Compound; Symmetry; Case; Method; Remark; Result
tetragonal HfZrO4; No. 109; Hf-site Ta, substitution level 1/4; HSE06; doubtful; largest local spin magnetic moment μ_spin 0.485 μB
PtAu5Cu6; Immm; neutral Cu vacancy (next to 6 Au, 4 Cu and 2 Pt), 36-atom cell; r²SCAN; -; "mean outward displacement of first-shell atoms from the defect site -0.026 Å; displacement d_max of the most displaced host atom 0.112 Å"
triclinic PtCu4Ni2; No. 2; -; PET-OMat-S (machine-learned potential); -; "vt (polycrystal) 2.352 km s⁻¹; Debye temperature ΘD from the average sound velocity 342.7 K"
ilmenite-type ZnTiO3; -; Zn-site Co, substitution level 1/8; SCAN; doubtful: it includes the strain energy of another functional's geometry; substitutional energy 0.75 eV
SnS2; I41/amd; Fe substituting for Sn, 1 in 8; PBEsol; -; "total magnetization of the cell 2 μB; largest local spin magnetic moment μ_spin 1.686 μB"
monoclinic TaNi2Te3; No. 11; 2D slab, 1L nanosheet; r2SCAN+D3(BJ); -; "mean distance to the closest neighbouring atom 2.529 Å; out-of-plane distance between the outermost atoms 3.889 Å; unit cell dimension a 3.671 Å; unit cell dimension b 10.65 Å"
tetragonal Ag4Zn5Al; No. 123; (110) facet, 7.9 Å thick film; PBEsol; -; E_vac − EF 4.41 eV
tetragonal Nb3Au2; No. 139; -; HISS; -; density of electronic states g(E) within roughly 0.2 eV on either side of the Fermi level 0.491 states/eV per atom
Sr2ZnIn2; C2/m; Mg substituting for Zn, 1 in 6; HISS; -; density of electronic states g(E) within roughly 0.4 eV on either side of the Fermi level 0.547 states/eV per atom
tetragonal In3Ga2AlSb6; No. 115; In-site Tl (site 2 of 2), substitution level 1/6; r²SCAN; -; theoretical energy separation between the highest filled and lowest empty states 0.149 eV
orthorhombic YPt5Ga2; No. 69; -; r²SCAN; -; volume 16.0 Å^3/atom
YAl4Sn; F-43m; neutral Y-on-Sn antisite, 48-atom cell, from the pure elements; LDA; doubtful: it includes the strain energy of another functional's geometry; E_f -2.17 eV
SrOsO3; C2/m; -; r²SCAN; -; formation energy per atom -1.98 eV per atom
cubic Sc2RuIr; No. 225; -; PBEsol+DMFT; -; "maximum dynamically screened moment of a d shell in the paramagnetic state 0.053 μB; max. instantaneous d moment 1.420 μB; ratio of the quasiparticle effective mass to the band mass 1.042"
orthorhombic Cd2Zn4S3Se3; No. 25; Se-site As (site 2 of 3), substitution level 1/6; r²SCAN; -; "theoretical widest band gap in the vicinity of the Fermi level 1.278 eV; theoretical energy separation between the highest filled and lowest empty states 0.000 eV"
tetragonal Ca3Pd2Ag; No. 123; (110) facet, 10.0 Å thick film; LDA; -; density of electronic states g(E) within roughly 0.2 eV on either side of the Fermi level 0.316 states/eV per atom
tetragonal V2Sn; No. 139; (100) facet, 8.1 Å thick film; LDA; -; E_vac − EF 4.05 eV
rhombohedral Ag12In6Sn; No. 148; neutral In-on-Ag antisite defect (10-fold site), 38 atoms per supercell; r2SCAN+D3(BJ); -; density of electronic states g(E) within roughly 0.4 eV on either side of the Fermi level 0.272 states/eV per atom
orthorhombic ZnTeMoO6; No. 18; Mo-site W, substitution level 1/4; r2SCAN+D3(BJ); -; "unit cell dimension a 5.022 Å; unit cell dimension b 5.245 Å; cell length c 8.827 Å; mean dopant-site bond length (CN = 4) 1.792 Å; relative change in volume per atom -0.056 %"
tetragonal Sc2As; No. 129; (001) facet, 7.4 Å thick film; r2SCAN+D3(BJ)-ATM; -; density of electronic states g(E) within roughly 0.2 eV on either side of the Fermi level 0.925 states/eV per atom
ZrNb2CN2; P-3m1; Ta substituting for Zr, 1 in 4; HSE03+SOC; -; density of electronic states g(E) within roughly 0.4 eV on either side of the Fermi level 0.341 states/eV per atom
orthorhombic RhCoCuAl3; No. 38; (010) facet, 4.1 Å thick film; HSE06; -; theoretical bandgap 0.00 eV
Ti7Nb3; -; (100)-oriented film, slab thickness of about 13 Å, surface indexed in the ordered cell; PBEsol; -; density of electronic states g(E) within roughly 0.2 eV on either side of the Fermi level 1.653 states/eV per atom
orthorhombic CdHg2Te3; No. 22; -; r²SCAN; -; density of electronic states g(E) within roughly 0.2 eV on either side of the Fermi level 0.395 states/eV per atom
tetragonal In3Te; No. 123; (110) facet, 11.1 Å thick film; r2SCAN+SOC; doubtful; density of electronic states g(E) within roughly 0.2 eV on either side of the Fermi level 0.333 states/eV per atom
cubic Zr4Au4AlGa3; No. 215; -; PBEsol; -; bulk modulus B 130 GPa
rhombohedral BaPt3; No. 166; (11-20) facet, 4.5 Å thick film; r2SCAN+SOC; -; CBM depth below vacuum 4.41 eV
rhombohedral Fe3Ga2; No. 166; (11-20) facet, 8.1 Å thick film; vdW-DF-cx; -; "density of electronic states g(E) within roughly 0.2 eV on either side of the Fermi level 0.860 states/eV per atom; spin polarization ratio near the Fermi energy -44.22 %; largest local spin magnetic moment μ_spin 2.484 μB"
orthorhombic TaIr2; No. 62; Ta-site Nb, substitution level 1/8; OFR2; -; density of electronic states g(E) within roughly 0.4 eV on either side of the Fermi level 0.561 states/eV per atom
Co3Ni4Cu; P4mm; -; r²SCAN; -; "elastic stiffness c13 161.0 GPa; elastic stiffness c33 283.4 GPa; elastic stiffness c44 135.6 GPa; largest local spin magnetic moment μ_spin 1.978 μB; VRH Poisson's ratio 0.301"
orthorhombic SiSn; No. 69; neutral Li at an interstitial site, 48 atoms per supercell; r²SCAN; -; displacement d_max of the most displaced host atom 0.092 Å
CrB-type SrGe; No. 63; (001) facet, 14.5 Å thick film; r2SCAN+SOC; -; theoretical bandgap 0.00 eV